Computed values

A Ga atom (bonded to 4 O at 1.81 to 1.91 Å) in non-crystalline InGaZnO4 (defect-free quenched configuration #8) was studied in LAK on r²SCAN geometries (remark: such values missed their lab check; a learned potential made the glass), where its ⁷¹Ga quadrupole coupling C_Q (eQV_zz/h) equals -19.4 MHz.